Li2UW2O10 in P-1 by r²SCAN => net spin moment 0.00 μB per atom